Simulation summary

Si(OH)-Si + HF2⁻ reaction in water (Si–Si cleavage, (111)-like corner of the H-capped Si10 cage), plus 3 explicit H2O, etchant conc. 1 M, proceeding associatively by PBE0-D3(BJ)/SMD//B3LYP-D4 (remark: this method missed its lab check; no saddle was found, so a constrained structure stands in for it) => G_rel(TS2) for Si-Si scission and H transfer (T = 25 °C, isolated reactants = 0) 73.5 kJ/mol